First-principles data

formula, space group, case, method, remark, result
a 4-layer stack of MoSe2 in AbA BcB CbC BaB stacking, -, "sites lettered from the bottom, anions in capitals", rev-vdW-DF2, not checked against measurements, vacuum-aligned VBM (upper-side vacuum) -5.295 eV; energy of the conduction band bottom with the top-side vacuum level set to zero -4.360 eV
bare (001) face of TiSi2 in the C54 structure (Strukturbericht notation), -, "full inhibitor layer of aniline (bound by aniline → C6H6N* + H*), 1.57 nm² supercell, coverage of 4.5 molecules/nm²", r²SCAN+rVV10, this method missed its lab check on layers' densities and losses; the full layer is bonded otherwise than a lone molecule; the slab has a lower form, mean energy of reaction per molecule -1.41 eV; reaction energy of re-inserting the least stable molecule into the layer -1.07 eV
4H-SiC, P63mc, "Ta on Si's site, on the quasi-cubic site of Si, net spin 0 μB at charge +1 and 1 μB at charge 0", HSE06, such energies were too low in their lab check, "vertical emission energy for radiative capture of an electron by the defect in charge state +1 0.29 eV; E_abs for electron photoemission to the conduction band from q = 0 (vertical) 1.01 eV; vertical emission energy for radiative hole capture at charge state 0 2.13 eV; E_opt (vertical), hole photoionization to the valence band from charge +1 2.85 eV"
amorphous SiO2 with 4.1×10¹⁴ OH/cm², -, "reaction [C4H10O3P]* + Mo(PhEt)2 → [C4H10O3P]Mo(PhEt)* + PhEt (Mo(PhEt)2 = bis(ethylbenzene)molybdenum) at a full inhibitor layer of butylphosphonic acid (bound by BuPO3H2 + OH* → PC4H10O3* + H2O; 3.4 per nm²), less one molecule per cell,, lateral cell area 1.45 nm², under 10 Pa of gas", transition-state theory on r²SCAN+rVV10, not checked against measurements; no saddle was found; one patch of a glass that a learned potential made; the products lie above the transition state; the slab has a lower form; with estimated vibrations, log10 of the probability of reaction per gas-surface collision at 250 °C -26.8
SiH2Cl on the (111) surface of molybdenum, -, -, rev-vdW-DF2, this method missed its lab check, "reaction energy to form it from the gases SiH4, HCl and H2 -3.64 eV"
SiH3(NEt2) adsorbed on bare Rh(111), -, "coverage 1.01 per nm², reacted: split into SiC4H10N (on Rh) and 3 × H (on Rh), 3 Si-H bonds opened", rev-vdW-DF2, the same calculation in r2SCAN+rVV10 missed its lab check, reactive adsorption energy relative to the gas-phase molecule (negative = exothermic) -4.18 eV
(2×1)-reconstructed Si0.5Ge0.5(100) with each dimer atom capped by a single H, -, "Hf atom (in C9H24HfN3; bonded to 3 N, and to Si of the surface) of the adsorbed product of the step Si-H* + Hf(NEtMe)4 → Si-Hf(NEtMe)3* + HNEtMe, θ = 0.82 nm⁻²", r²SCAN on r²SCAN+rVV10 geometries, one random arrangement of the alloy; the product may have lower forms, "atoms-in-molecules (AIM) charge on Hf in the ground state 2.15 e; QTAIM charge of Hf in the presence of the core hole, including the hole's charge 1.99 e; Bader electrons gained by the adsorbate upon core-hole creation (overestimates the charge transfer) 0.44"
the reaction Ti(NH)Br2* → TiBr2* + NH* on N/Ti-terminated TiN(100), -, -, RPBE//rev-vdW-DF2, this method puts whole depositions too far uphill, "surface reaction energy ΔE, each adsorbate in its own cell 1.82 eV"